{"formula": "exchange reaction Ti(CH₃)Cl₃(g) + AlI₃(g) → TiCl₃I(g) + Al(CH₃)I₂(g)", "xc": "ωB97X-D3(BJ)", "length of the newly formed Ti–I bond in the first product [Å]": 2.50, "MBO(Ti–I) for the new bond in the first product": 1.30, "net atomic charge of Ti in the first product by Hirshfeld partitioning [e]": 0.36, "length of the newly formed Al–C bond in the second product [Å]": 1.93, "Al-C Mayer BO (bond formed, product 2)": 1.14, "net charge on Al in the second product from Hirshfeld population analysis [e]": 0.44}